{"formula": "Ca2Pt4Sn3Sb", "sg": "P-4m2", "xc": "r2SCAN", "absolute value of the nuclear quadrupole coupling constant of antimony [MHz]": 173, "frequency of the uppermost Sb NQR line [MHz]": 51.9}